{"compound": "the reaction Rh(chd)* → Rh(cyclo[CH2CHCHCHCHCH])* + H* on Rh(100)", "system": "chd: 1,3-cyclohexadiene", "method": "harmonic transition-state theory on r2SCAN+rVV10//rev-vdW-DF2", "remark": "the same calculation in rev-vdW-DF2 missed its lab check on barriers; a bond is so stretched that an adsorbate may be little more than its pieces", "log10 of the backward rate constant in s⁻¹ (300 °C, per site at unit coverages)": -0.4}
{"compound": "Ga on Hf's site near the interface of amorphous HfO2 on amorphous InGa3Zn2O8", "system": "1.7 Å into the amorphous HfO2 from interface 1, at a site bonded to 5 O", "method": "r2SCAN", "remark": "one site in one model; shallow levels aren't counted", "stable charge across the gap of amorphous InGa3Zn2O8 [e]": -1}
{"compound": "cubic CaF2", "space_group": "Fm-3m", "system": "interstitial In (In_i), minimum-energy geometry along the jump path", "method": "HSE06", "remark": "depends on the cell's size; a rival form or path lies close; not checked against measurements", "relaxation volume (charge +1, Fermi level at the valence band top) [Å³]": 32.5, "relaxation volume (charge +1, Fermi level at the conduction band bottom) [Å³]": 44.7}
{"compound": "single iron adatom at the B-type step edge, with its triangular microfacet, on copper (111)", "method": "transition-state theory on RPBE with r2SCAN+rVV10's prefactor", "remark": "the same calculation in r2SCAN+rVV10 missed its lab check on barriers", "rate per path of descending the step by a hop (25 °C) [s⁻¹]": 930, "rate per path of descending the step by a hop (100 °C) [s⁻¹]": 74000, "rate per path of descending the step by a hop (250 °C) [s⁻¹]": 1.1e+07, "rate per path of descending the step by a hop (400 °C) [s⁻¹]": 1.7e+08}
{"compound": "wurtzite AlN", "system": "Ge at the Al position adjacent to Zr at the Al position (Ge_Al–Zr_Al), lowest formation energy configuration for each q", "method": "HSE06", "remark": "not checked against measurements", "lowest principal value of the elastic dipole (positive if it expands the crystal) (charge -1, Fermi level at the valence band top) [eV]": 12.8, "middle principal value of the elastic dipole (positive if it expands the crystal) (charge -1, Fermi level at the valence band top) [eV]": 24.8, "highest principal value of the elastic dipole (positive if it expands the crystal) (charge -1, Fermi level at the valence band top) [eV]": 27.5}
{"compound": "4-atom Pd cluster on α-cristobalite SiO2(101) at 4.9 F nm⁻²", "system": "lowest-energy structure found, unreacted with the surface", "method": "r2SCAN+rVV10", "remark": "this method missed its lab check", "binding energy per atom against free atoms (positive if bound) [eV]": 2.15, "energy to split into adsorbed clusters of 2 and 2 atoms [eV]": 3.35}
{"compound": "In-Ga-Zn oxide (amorphous, 1:3:2 metal atomic ratio)", "system": "Ga atom (bonded to 4 O; 3.44 Å from the defect) at an O vacancy (charge +2; the missing O was bonded to 2 Ga and 1 Zn; nearest metals Ga at 2.0 Å, Zn at 2.2 Å, Ga at 2.2 Å, Ga at 2.9 Å and Ga at 2.9 Å)", "method": "r2SCAN", "remark": "not checked against measurements; a learned potential made the glass; without the cell's charged background, about 0.2 eV higher per unit of positive charge; with the core hole its sign may differ", "initial-state Ga 1s binding-energy shift (relative to its element's mean in the defect-free film) [eV]": 0.17, "initial-state Ga 1s binding-energy shift (relative to the same atom without the defect) [eV]": 0.26}
{"compound": "hexagonal La2O3", "system": "Ni at the La position (Ni_La), charge state 0, total spin 3/2, approximate point group C3v", "method": "r2SCAN on HSE06 geometries", "net spin on all the La atoms [electrons]": 0.03, "net spin on all the Ni atoms [electrons]": 1.96, "net spin on all the O atoms [electrons]": 1.01}
{"compound": "hydrogen-passivated Ge(100)-2×1 surface with one hydrogen atom on each dimer atom", "system": "etch step (*Ge)2GeF2 + HF(g) + NH3(g) → (*Ge)GeF3 + *GeH + NH3(g) (HF breaking the Ge-Ge back bond, with NH3 as the proton's relay; once the site has reacted with 1 HF), lateral cell size: 1.28 nm²", "method": "r2SCAN+rVV10", "length of the new Ge-F bond in the product [Å]": 1.75, "length of the new Ge-H bond in the product [Å]": 1.55}
{"compound": "polar orthorhombic Hf0.75Zr0.25O2 (space group 29) with cation-site Mg at 6.25% and compensating O vacancies on 3.12% of the O sublattice", "system": "relaxed lattice parameters and positions (zero stress), one Hf23Zr7Mg2O62 SQS, no configurational averaging", "method": "HSE06 on r2SCAN+rVV10 geometries", "remark": "not checked against measurements", "calculated band gap (counting any defect levels) [eV]": 5.32}
{"compound": "O vacancy near the interfaces of HfO2 over SiO2 on Si(110)", "system": "0.5 Å into the amorphous SiO2 from interface 1, the upper (110) face of Si against SiO2, total charge 0, reaction: Si-Si + HF → Si-F + H-Si", "method": "HSE06 + transition-state theory with a kT/h prefactor", "remark": "one path at one site in one model; not checked against measurements", "log10 of the zero-point-corrected forward rate per second (at 125 °C)": 10.6, "log10 of the zero-point-corrected forward rate per second (at 400 °C)": 11.8, "log10 of the zero-point-corrected reverse rate per second (at 125 °C)": -18.2, "log10 of the zero-point-corrected reverse rate per second (at 400 °C)": -5.2}
{"compound": "F on O's site in amorphous In-Ga-Zn oxide (In:Ga:Zn = 2:3:1)", "system": "at an O site originally bonded to Ga at 1.88 Å, Ga at 2.02 Å, Zn at 2.12 Å, In at 2.22 Å", "method": "HSE06", "remark": "a learned potential made the glass; not checked against measurements; one site in one model; includes a lasting rearrangement of the glass", "Fermi level, counted upwards from the conduction band minimum, at which the ion takes two electrons and parts into a neutral O vacancy and a distant ion (charge +1) [eV]": 0.76}
{"compound": "tetragonal TiAl", "space_group": "P4/mmm", "system": "freestanding 3.01 nm thick membrane with (111) surface orientation, made, hkl and uvw in the 4-atom cell basis, number of atomic layers = 13, temperature 300 K, transport direction [1-10]", "method": "RPBE on rescaled r2SCAN geometries", "remark": "not checked against measurements; functionals differ widely on its moments", "ballistic conductance per width [G₀/nm]": 21.3, "ballistic conductance per cross-sectional area [×10¹⁵ S/m²]": 0.543, "ratio to the bulk's ballistic conductance per area": 0.644, "ratio to the bulk's conductivity (at the same constant relaxation time)": 0.495, "share of the ballistic conductance in the majority spin channel [%]": 50}
{"compound": "bare monoclinic HfO2(-111)", "system": "Si atom (in C2H6ClSi; bonded to 2 C and Cl, and to O of the surface) of reacted SiMe2Cl2 (split into C2H6ClSi (on Hf and O) and Cl (on Hf)), coverage 0.76 per nm²", "method": "r2SCAN+rVV10", "remark": "other products may be lower", "shortest bond length Si-C [Å]": 1.84, "longest bond length Si-C [Å]": 1.86, "bond length Si-Cl [Å]": 2.15, "bond length Si-O (to the surface) [Å]": 1.63, "height above the adsorbate-free surface's top heavy atom [Å]": 1.6}
{"compound": "Nb", "space_group": "Im-3m", "system": "interstitial H, 108-site supercell", "method": "r2SCAN", "highest principal value of the elastic dipole tensor [eV]": 3.5}
{"compound": "rhombohedral Bi2Te3", "space_group": "R-3m", "system": "P at the Te position (P_Te), at the 6c position surrounded by 3 Bi and 2 Te atoms at 3.36 Å on average, optimal growth conditions for incorporation there, with P and Te chemical potentials of 0 and -0.45 eV referenced to the pure elements", "method": "r2SCAN+rVV10 with HSE06 band edges", "remark": "not checked against measurements", "formation energy with Fermi level at valence band top (charge +1) [eV]": 1.30, "formation energy with Fermi level at valence band top (charge -1) [eV]": 1.10, "formation energy with Fermi level in mid gap [eV]": 0.68}
{"compound": "decomposition of Si3H8* to SiH3SiHSiH3* + H* over silicon-terminated NiSi2(111) with preadsorbed chlorine (8.7 atoms/nm²)", "system": "periodic surface cell of 1.15 square nanometres", "method": "harmonic transition-state theory on RPBE//rev-vdW-DF2", "remark": "the surface itself rearranges", "log10 of the backward rate constant in s⁻¹ (300 °C, per site at unit coverages)": 5.9, "log10 of the reaction probability per collision from the gas (300 °C, if the layer doesn't block it)": -30.3}
{"compound": "an O vacancy near the interface of amorphous La2O3 on amorphous HfO2", "system": "1.2 Å into the amorphous La2O3 from interface 1, at a site bonded to 1 Hf + 3 La, Fermi level at the VBM of amorphous La2O3, against O2 molecules", "method": "HSE06", "remark": "one site in one model; not checked against measurements", "formation energy (charge +1) [eV]": 2.92, "formation energy (charge 0) [eV]": 6.54, "formation energy (charge -1) [eV]": 10.86, "formation energy (charge -2) [eV]": 15.42}
{"compound": "cubic Mo", "space_group": "Im-3m", "system": "randomly distributed substitutional Mg on Mo sites, defect-to-lattice-site ratio 3.0:100", "method": "PBEsol", "density of states at the Fermi level [states/(eV atom)]": 0.54}
{"compound": "CH3CH2I* → CH3CHI* + H* on Ni(111)", "method": "harmonic transition-state theory on optB88-vdW//rev-vdW-DF2", "remark": "the same calculation in rev-vdW-DF2 missed its lab check on barriers; the path may rise further; only an estimate, as no saddle converged; a reactant or product has no intact minimum; further bonds break past the saddle", "log10 of the forward rate constant in s⁻¹ (200 °C)": 8.5, "log10 of the forward rate constant in s⁻¹ (300 °C)": 9.0, "log10 of the forward rate constant in s⁻¹ (400 °C)": 9.4, "log10 of the reaction probability per collision from the gas (300 °C)": 0.0}
{"compound": "C on O's site with added H near the interface of amorphous Al2O3 on amorphous InGaZnO4", "system": "0.1 Å into the amorphous InGaZnO4 from interface 2", "method": "HSE06", "remark": "one site in one model; includes a wider rearrangement of the stack; an unsure charge correction; its depth differs with its charge; the passivant doesn't stay bonded at the defect; not checked against measurements", "binding energy (positive if bound) relative to interstitial H 4.7 Å into the amorphous InGaZnO4 (Fermi level at the VBM of amorphous InGaZnO4) [eV]": -0.58, "binding energy (positive if bound) relative to interstitial H 4.7 Å into the amorphous InGaZnO4 (Fermi level at mid-gap of amorphous InGaZnO4) [eV]": -0.58}
{"compound": "association complex formed by WOF4 and SiH(CH3)3 in the gas phase before they exchange ligands to yield WH(O)F3 and SiF(CH3)3", "system": "singlet state", "method": "ωB97X-D3(BJ)", "W-F distance (bond that the reaction breaks) [Å]": 1.87, "W-F Mayer bond order (bond that the reaction breaks)": 0.96, "Si-H distance (bond that the reaction breaks) [Å]": 1.51, "Si-H Mayer bond order (bond that the reaction breaks)": 0.72, "W-H distance (bond that the reaction forms) [Å]": 2.17, "W-H Mayer bond order (bond that the reaction forms)": 0.19}
{"compound": "SiF3CH3* fragmentation step giving CH3* + SiF3* on a CoSi2(110) slab with an Co/Si mixed termination", "method": "harmonic transition-state theory on r2SCAN+rVV10//rev-vdW-DF2", "remark": "the same calculation in rev-vdW-DF2 missed its lab check on barriers; DFT didn't follow the whole path", "log10 of the forward rate constant in s⁻¹ (200 °C)": 2.2, "log10 of the forward rate constant in s⁻¹ (300 °C)": 3.8, "log10 of the forward rate constant in s⁻¹ (400 °C)": 4.9, "log10 of the backward rate constant in s⁻¹ (300 °C, per site at unit coverages)": 1.1, "log10 of the reaction probability per collision from the gas (300 °C)": -8.7}
{"compound": "the aqueous equilibrium [Rh(H2O)6]³⁺ + NH2OH ⇌ [Rh(NH2OH)(H2O)5]³⁺ + H2O", "system": "ligand, in any protonation state: hydroxylamine", "method": "PBE0-D3(BJ)/SMD//B3LYP-D4 with no outer waters", "remark": "the same calculation in ωB97M-V/SMD missed its lab check; the method's mean absolute error on like measurements is 10.0 log units", "log10 of the binding constant at 25 °C": 13.3}